We ran RPBE//rev-vdW-DF2 on the dissociation step MoO((CH₃)₃CN)(ad) → MoO(ad) + (CH₃)₃CN(ad) on the Mo(321) slab and found that its barrier height from the adsorbed reactant to the transition state is 0.64 eV.